DFT results

compound, space group, case, functional, result
MnV2O6, No. 5, -, DFT (r2SCAN), density 2.04 g/cm³; energy above competing phases 76 meV/atom; cohesive energy 5.68 eV/atom
PuRu2Si2, No. 139, -, DFT-PBE, largest atomic moment 4.93 μB; magnetisation 0.72 T; size of the spin polarisation at Fermi level 69 %; lead of parallel spins over the best other order 47 meV per magnetic atom
TaWNi2B2, No. 11, -, DFT (r2SCAN), shear modulus 183.3 GPa; Young's modulus 460 GPa
WO2, P21, -, DFT-PBEsol, rise of pressure for each kelvin at fixed volume and 300 K by PBEsol 2.42 MPa/K
MgFe(SO4)2, No. 12, element: Fe, PBEsol+U+V, mean U by linear response 7.76 eV; mean V to the ligands by linear response 1.12 eV; d share of the valence-band top by PBEsol+U+V 4 %
GaMoO(AsO4)2, No. 103, -, r2SCAN+U, largest atomic moment 0.42 μB; magnetisation 0.00 T; lead of parallel spins over the best other order -1 meV per magnetic atom
Pt2HfAl, P63/mmc, -, DFT (r2SCAN), net magnetic moment 0.0 μB/atom
Yb4Sb2O, No. 139, -, DFT (r2SCAN), net magnetic moment 0.0 μB/atom
CaMg2AsP, No. 156, -, r2SCAN+rVV10, volume 22 Å³/atom
Cs2AgAuCl6, No. 12, -, r2SCAN+rVV10, density 4.52 g/cm³; energy above competing phases 72 meV/atom; cohesive energy 2.95 eV/atom
VO2, P-62c, -, r2SCAN+U, largest atomic moment 0.78 μB; magnetisation 0.20 T; lead of parallel spins over the best other order 10 meV per magnetic atom
TlNbTeO6, No. 46, -, hybrid DFT (HSE06), calculated band gap 4.3 eV